Simulation summary

decomposition of surface-bound Si2H6 to surface-bound SiH3SiH2 and H on Mo(110) with 6.2 coadsorbed I atoms per nm², in-plane cell area 1.12 nm²; harmonic transition-state theory on optB88-vdW//rev-vdW-DF2 (remark: the same calculation in rev-vdW-DF2 missed its lab check on clean surfaces' barriers; it may split as it lands; the saddle is mainly another motion than the bond's breaking; may be too fast, as any rise to the separated fragments isn't counted; a reactant or product has no intact minimum); log10 of the forward rate constant in s⁻¹ (200 °C): 9.4; log10 of the forward rate constant in s⁻¹ (300 °C): 9.6; log10 of the forward rate constant in s⁻¹ (400 °C): 9.8
amorphous ternary oxide containing indium and gallium in a mole ratio of 2 to 1, Ga atom (neighbours O at 1.85, 1.90 and 1.98 Å; H at 1.57 Å; nearest metal Ga at 3.10 Å; 1.57 Å from the defect) at interstitial H (charge -1; as H on metal; nearest metals Ga at 1.6 Å, In at 2.5 Å, In at 2.8 Å, In at 3.0 Å and Ga at 3.2 Å); r2SCAN (remark: such values missed their lab check; a learned potential made the glass; usually not the lowest form at this charge; the sign means little, as η is near 1); quadrupole coupling C_Q of ⁷¹Ga: -21.7 MHz; field-gradient asymmetry η: 0.99
amorphous In-Ga-Zn oxide (In:Ga:Zn = 3:1:2), O atom (bonded to 2 In and 1 Ga; to 3 In and 1 Ga without the defect; 1.62 Å from the defect) at interstitial H (charge +1; as a hydroxyl; nearest metals In at 2.5 Å, Ga at 2.5 Å, In at 2.6 Å, In at 2.7 Å and Zn at 2.8 Å); r2SCAN (remark: such values missed their lab check; a learned potential made the glass); quadrupole coupling C_Q of ¹⁷O: 2.66 MHz; field-gradient asymmetry η: 0.53
S substituting for Cu at the coincidence interface of Al-terminated θ-CuAl2(001) with O-terminated α-quartz SiO2(0001), substitutional at the Cu site under greatest compression, 1.08 nm² per solute, 3:5 supercell matching, rotation 15°, in-plane strain in SiO2 of 3.5% and -0.4%; r2SCAN (remark: not checked against measurements; an idealized interface, with no sites tried inside the SiO2; the partner has distorted); segregation energy from its most stable form, off the lattice sites beside an empty Cu site, in bulk CuAl2 (negative if bound): -0.37 eV
Mn_i in amorphous HfSiO4, EF = (E_VBM + E_CBM)/2; PBEsol on r2SCAN geometries (remark: not checked against measurements; a learned potential made the glass); most stable charge state: 2 e
amorphous In-Ga-Zn-O (In:Ga:Zn = 1:2:1), Ga atom (bonded to 4 O; 3.27 Å from the defect) at interstitial H (charge -1; as a hydroxyl; nearest metals Ga at 2.5 Å, In at 2.7 Å, In at 3.0 Å, Ga at 3.1 Å and Zn at 3.1 Å); r2SCAN (remark: such values missed their lab check; a learned potential made the glass; it may ionize in a larger cell; metals trap two of the electrons, and in HSE06 such forms are almost never as stable as charge +1; the sign means little, as η is near 1); quadrupole coupling C_Q of ⁷¹Ga: -10.3 MHz; field-gradient asymmetry η: 0.95
amorphous In-Ga-Zn-O (In:Ga:Zn = 3:1:1), In atom (bonded to 4 O; 3.68 Å from the defect) at an O vacancy (charge 0; the missing O was bonded to 2 In and 2 Zn; nearest metals Zn at 1.4 Å, Zn at 1.5 Å, In at 2.4 Å, In at 2.6 Å and Zn at 3.6 Å); LAK on r2SCAN geometries (remark: such values missed their lab check, which had only other elements; a learned potential made the glass); quadrupole coupling C_Q of ¹¹⁵In: -118 MHz
α-Al2O3, Ca_Al-Y_Al, charge 0, spin 1/2, about C1 symmetry, nucleus: Al with 6 O at 1.84 to 1.98 Å, 1.98 Å from the atom with the most spin; HSE06 (remark: the isotropic part lacks core polarization); principal ²⁷Al hyperfine value (smallest in size): -9.35 MHz; principal ²⁷Al hyperfine value (middle in size): -14.5 MHz; principal ²⁷Al hyperfine value (largest in size): -14.7 MHz
hydroxylated α-cristobalite SiO2(101) (single silanols, 4.9 OH/nm²), band of the O-C stretch of CH3 bonded to O (one mode per cell) at the reacting site after the step O-H* + Hf(MeCp)2Me(OMe) → O-Hf(MeCp)Me(OMe)* + MeCpH, in-plane cell area of 1.6 nm²; PBEsol (remark: such values missed their lab check in r2SCAN+rVV10; the product may have lower forms); harmonic wavenumber: 1119 cm-1
ReAl6 in Cmcm, C_i-V_Re; r2SCAN (remark: not checked against measurements; a host atom left its site as it relaxed; may depend on the cell's size); formation energy relative to that of C's most stable site (extreme Al-rich limit, where a native defect costs no energy): 0.00 eV; formation energy relative to that of C's most stable site (extreme Re-rich limit, where a native defect costs no energy): 1.72 eV; formation energy relative to that of C's most stable site (chemical potentials midway between their two extremes): 0.38 eV
pre-reaction complex of the gas-phase ligand exchange TiHBr3 + BH3 → TiH2Br2 + BH2Br, spin singlet; r2SCAN-D4//ωB97X-D3(BJ) (remark: not checked against measurements); enthalpy at 298 K relative to the separated reactants: -209.1 kJ/mol
amorphous In-Ga-Zn-O (In:Ga:Zn = 5:1:3), In atom (bonded to 5 O at 2.06 to 2.25 Å), quenched structure 6, no defects; r2SCAN with semicore states (remark: such values missed their lab check, which had only other elements; a learned potential made the glass); quadrupole coupling C_Q of ¹¹⁵In: -138 MHz
reaction Rh(MeCp)(chd)* → Rh(chd)* + (MeCp)* on Rh(211) precovered with 7.9 O per nm², 1.78 nm² cell, chd: 1,3-cyclohexadiene; optB88-vdW//rev-vdW-DF2 (remark: the same calculation in rev-vdW-DF2 missed its lab check on clean surfaces' barriers; the layer rearranges into a higher form than its reference, and a lower one may exist); energy of the transition state relative to the gas-phase reactant: -1.06 eV
substitutional zinc on an ruthenium site in a-Ru70Ta30, averaged over the different sites; r2SCAN (remark: not checked against measurements; a learned potential made the glass; sites were chosen for an easy hop of the host's atom); binding energy to a neighbouring Ru vacancy (positive if they attract): 0.19 eV; barrier to hop into a neighbouring Ru vacancy: 0.21 eV
fluorinated wurtzite ZnO(10-10) slab, 11.9 F per nm², Cl atom (bonded to Mo, and to 2 Zn of the surface) of intact adsorbed MoO2Cl2, θ = 0.75 nm⁻²; r2SCAN ΔSCF on r2SCAN+rVV10 geometries (remark: not checked against measurements; the surface is metastable, as it has a lower form; partly dissociated, with a bond stretched by over 18%; at best metastable, as a reacted form is lower; a bond of the surface opens); core-level Cl 2p3/2 binding-energy shift (relative to Cl bonded to Mo in gaseous MoO2Cl2): -1.39 eV; initial-state part of the Cl 2p3/2 shift (relative to Cl bonded to Mo in gaseous MoO2Cl2): -0.07 eV; final-state (screening) part of the Cl 2p3/2 shift (relative to Cl bonded to Mo in gaseous MoO2Cl2): -1.32 eV
MoP in P-6m2, free-standing 0.84 nm thick (10-10) film, 6 atomic layers, unlike faces with the top one P-terminated, with 9.7 O atoms/nm² adsorbed in an ordered layer on the top face, 300 K, current along [0001], by projection on atomic spheres; r2SCAN; share of the ballistic conductance (layer 6 from the top, Mo): 56.6 %
NbCl5 adsorbed on Si-terminated NbSi2(10-12) precovered with 5.2 I per nm², in-plane cell area 1.53 nm²; r2SCAN+rVV10//rev-vdW-DF2 (remark: the same calculation in rev-vdW-DF2 missed its lab check on clean surfaces); adsorption energy (negative if bound): -0.86 eV
homogeneous gas reaction in which AlF3 and SnCl4 swap ligands to yield AlClF2 and SnCl3F; collision-limit rate theory on ωB97M-V//ωB97X-D3(BJ) (remark: not checked against measurements; no saddle was found, and the real rate may be far lower); log10 of an upper bound on the reaction probability per collision (100 °C, high-pressure limit): -6.2; log10 of an upper bound on the reaction probability per collision (200 °C, high-pressure limit): -4.6; log10 of an upper bound on the reaction probability per collision (300 °C, high-pressure limit): -3.6; log10 of an upper bound on the reaction probability per collision (400 °C, high-pressure limit): -2.8
ZrHfO4 in Cmmm, K_Zr defect, optimal growth conditions for doping, K at -2.19 eV and Zr at -9.04 eV on a chemical-potential scale where the pure elements are 0; r2SCAN with HSE06 band edges (remark: the host itself is unstable; the chemical potentials are unsure; not checked against measurements); formation energy with Fermi level at valence band top (charge -1): 8.21 eV; formation energy with Fermi level at valence band top (charge -3): 9.73 eV; formation energy with Fermi level in mid gap: 1.78 eV
initially adsorbate-free Al(110) slab with F added at an areal density of 6.7 nm⁻², recoil ejection of AlF from the surface, kick along the outward normal to the group AlF as a whole with ligands that it shared with its neighbours, which has 7 Al-Al and 1 F-Al bonds to the surface and whose Al lies 3.85 Å below the highest atom, 0.90 nm² cell at 0 K; r2SCAN molecular dynamics (remark: this method missed its lab check on differences between elements' cohesive energies; it passes close to another atom; the threshold for a recoil of one of its atoms alone could be quite different); threshold recoil energy: 4.36 eV; ratio of the threshold recoil energy to the frozen-atom removal energy: 1.05
h-BN, O_N-Si_B, q=-2, site symmetry C1, expt. lattice; PBEsol; bond length O-B (the shortest at the defect): 1.362 Å
antiparallel bilayer of GaSe-type AlSe on ZrS2 midway between AbC AccA and AbC BaaB stacking, stacking sequence read from the bottom up, capital letters denote anions, lattice-matched by strain; LDA (remark: not checked against measurements); energy relative to AbC AccA stacking: 22.14 meV per unit cell; interlayer spacing between the facing atomic planes: 3.092 Å; electrostatic potential step (vacuum above minus below): 129.1 mV
Ge4Se3S in P-1, O_i defect, ordered compound, μi set to the pure elements; r2SCAN+rVV10 with HSE06 band edges (remark: a lower state may be missing; not checked against measurements); formation energy with Fermi level in mid gap: -1.49 eV; most stable charge with Fermi level in mid gap: 0.00 e
single Cu adatom on 3% biaxially tensile-strained Au(111); transition-state theory on RPBE with r2SCAN+rVV10's prefactor (remark: not checked against measurements); rate per path of hopping in the easiest direction (25 °C): 1.5e+11 s⁻¹
the gas-phase insertion Ta(CH3)3Cl2 + SiCl2 → Ta(SiCl3)(CH3)3Cl; CCSD(T)//ωB97X-D3(BJ) (remark: the same calculation in ωB97M-V missed its lab check on transition metals' reaction enthalpies); reaction enthalpy at 298 K: -76.3 kJ/mol
amorphous ternary oxide containing gallium and zinc in a mole ratio of 5 to 1, Ga atom (neighbours O at 1.85, 1.92, 1.92, 1.94 and 2.02 Å; nearest metal Ga at 2.88 Å; 4.95 Å from the defect) at an O vacancy with one H 2.3 Å away (charge 0; as H on metal; the missing O was bonded to 3 Ga; the metals nearest to the vacant site are Ga at 1.8 Å, Ga at 2.0 Å, Ga at 2.2 Å, Ga at 3.1 Å and Zn at 3.4 Å); r2SCAN (remark: a learned potential made the glass; this form is never the stable one in HSE06); net s spin on the atom (in its PAW sphere): 0.003 electrons; net p spin on the atom (in its PAW sphere): 0.002 electrons; net d spin on the atom (in its PAW sphere): 0.001 electrons
zinc-blende SiGe in F-43m, P on Ge's site next to P on Si's site, an ordered alloy, charge +1, spin 1/2, about C3v symmetry, nucleus: Ge with 4 Si at 2.40 Å, 6.19 Å from the atom with the most spin, mean of 3 alike; HSE06 (remark: rough, as it's sensitive to the k-mesh; the isotropic part lacks core polarization); isotropic ⁷³Ge hyperfine coupling a: -9.57 MHz; axial ⁷³Ge hyperfine coupling b (A∥ = a + 2b): -0.69 MHz
bilayer of α-In2Se3-type In2S3 (fourfold side up) on α-In2Se3-type In2S3 (fourfold side down) midway between AbBcA BaCcB and AbBcA CbAaC stacking, vertical pressure Pz = 4 GPa, site labels in bottom-up order, uppercase anions; HSE06-D3(BJ) on r2SCAN+rVV10 geometries (remark: not checked against measurements; a layer's own planes slip at some shifts, so it may keep its form only by symmetry; sensitive to the layer spacing, which this method didn't relax); energy (enthalpy) relative to AbBcA BaCcB stacking: 73.89 meV per unit cell
amorphous GeO2 network, one Ar atom; r2SCAN+rVV10 (remark: not checked against measurements; a learned potential made the glass); barrier to permeation (highest point of the easiest path through the glass, relative to the free gas, median over 5 cells): 0.94 eV; barrier to permeation with zero-point energy (highest point of the easiest path through the glass, relative to the free gas, median over 5 cells): 0.96 eV; barrier to diffusion (highest point of the easiest path through the glass, relative to the lowest site, median over 5 cells): 1.20 eV; barrier to diffusion with zero-point energy (highest point of the easiest path through the glass, relative to the lowest site, median over 5 cells): 1.22 eV
Cl-doped rutile GeO2 (P42/mnm) with 3.12% of the O sites substituted (2.2×10²¹ cm⁻³), neutral dopants arranged periodically, fixed undoped r2SCAN cell, without spin-orbit interaction; TASK on r2SCAN geometries (remark: the same calculation in HSE06 missed its lab check); optical effective mass along c (undoped host with as many electrons in rigid bands): 0.505 m_e; optical effective mass perpendicular to c (undoped host with as many electrons in rigid bands): 0.595 m_e
zircon-type HfSiO4, La_Hf-Y_Hf, charge 0, spin 1, about C1 symmetry, nucleus: O with 1 Si at 1.65 Å and 1 Hf at 2.09 Å, with the most spin; HSE06 (remark: the defect's images may have set the spin's place); isotropic ¹⁷O hyperfine coupling a: -27.8 MHz; axial ¹⁷O hyperfine coupling b (A∥ = a + 2b): -46.0 MHz; quadrupole coupling eQVzz/h of ¹⁷O: -9.29 MHz; field-gradient asymmetry η: 0.79; net spin on the atom (in its Voronoi cell): 0.561 electrons; net s spin on the atom (in its PAW sphere): 0.011 electrons
amorphous In-Ga-Zn oxide (In:Ga:Zn = 2:1:2), O atom (bonded to 3 In and 1 Zn at 1.94 to 2.28 Å), defect-free, quenched sample 6; LAK on r2SCAN geometries (remark: such values missed their lab check; a learned potential made the glass); quadrupole coupling C_Q of ¹⁷O: -2.17 MHz